Formula	Symmetry	System	Theory	Remark	Result
aqueous half-reaction [RuF4(H2O)2]⁻ + e⁻ ⇌ [RuF4(H2O)2]²⁻	-	-	ωB97M-V/SMD//B3LYP-D4 with no outer waters and a literature proton hydration energy	this method missed its lab check; the method's mean absolute error on like measurements is 0.49 V	standard reduction potential vs SHE -1.14 V
AlCo	Pm-3m, cubic	free-standing (110) slab, 0.8 nm thick,, 4 atomic layers thick, top surface covered by an ordered fluorine overlayer at 8.9 atoms nm⁻², T = 300 K, current ∥ [001]	GGA-PBEsol	not checked against measurements	ballistic conductance per width 9.00 G₀/nm; ballistic conductance per cross-sectional area 0.873 ×10¹⁵ S/m²; ratio to the bulk's ballistic conductance per area 1.80; ratio to the bulk's conductivity (at the same constant relaxation time) 1.21; ratio to the clean film's ballistic conductance (along the same crystal direction) 0.946